DFT results

barium scandium zirconium oxide (Ba3Sc2ZrO9) [P-3m1, #164], Mg_Sc, 25% Mg-doped by r2SCAN meta-GGA → density of states within about 0.4 eV of the Fermi level 0.898 states/eV per atom
RhTeBr [R3m, #160] by HISS → calculated band gap 1.77 eV